We ran PBE on a neutral Tl interstitial (Tl(i)) in Tl3AsSe3 [R3m, No. 160] (relative to the pure elements, supercell of 28 atoms) and found that its formation energy is 0.84 eV.
When the (010) face of In3P2Sb [Imm2, No. 44] (6.4 Å thick) is calculated with r²SCAN, the electron affinity is 4.41 eV.